a vacuum-separated ZrO₂ (100) slab containing 6 cation layers and constructed from the monoclinic structure (space group P21/c) (in-plane lattice: relaxed, reference area: as cut, surfaces: bare) was studied in r²SCAN+rVV10 (remark: not checked against measurements), where its surface energy γ (mean of both faces) equals 1.9 J/m², its energy measured from that of the bulk P21/c monoclinic structure equals 560.9 meV per cation and its magnitude of the vacuum-level offset between the two faces equals 0.00 eV.